First-principles data

compound; space group; system; theory; remark; result
LaAu6Si2; P4/mmm; +0.8% biaxial strain in the (001) plane; DFT-r2SCAN; -; "density of states within about 0.2 eV of the Fermi level 0.364 states/eV per atom; energy relative to the unstrained cell 0.282 meV/atom; mean in-plane stress, positive in tension 0.368 GPa"
Al2Zr2Se3S3; Pm; with the lattice vectors of Sc2Zr2Se3S3; DFT-r2SCAN; -; "density of states within about 0.2 eV of the Fermi level 0.344 states/eV per atom; shear modulus (Hill average) 27.26 GPa; Young's modulus (Hill average) 64.49 GPa; Poisson's ratio (Hill average) 0.183; longitudinal speed of sound in a polycrystal 4.147 km/s; transverse speed of sound in a polycrystal 2.584 km/s"
Hf6RhPb2; P-62m; uniaxial [0001] strain of +2%; DFT-r2SCAN; -; "density of states within about 0.2 eV of the Fermi level 0.758 states/eV per atom; uniaxial stress, positive in tension 1.615 GPa"
VSe; P6_3/mmc; uniaxial [1-100] strain of +1.6%; PBEsol+SOC; not the ground state; "density of states within about 0.2 eV of the Fermi level 0.983 states/eV per atom; largest spin moment on one atom 2.306 μB; largest orbital moment on one atom, in size 0.039 μB"
Ga3BN2P2; P3m1; under 6 GPa; LDA+SOC; -; density of states within about 0.2 eV of the Fermi level 0.112 states/eV per atom
Au4Ag4Ge; I4/mmm; -; DFT (LDA); -; density of states within about 0.2 eV of the Fermi level 0.303 states/eV per atom
Fe5Ir4; I4/mmm; +3.6% shear strain between [110] and [001]; DFT-HSE06; not the ground state; "density of states within about 0.2 eV of the Fermi level 0.432 states/eV per atom; spin polarisation near the Fermi level 4.74 %; largest spin moment on one atom 3.253 μB"
WRh3; I4/mmm; -; WC; -; density of states within about 0.2 eV of the Fermi level 0.704 states/eV per atom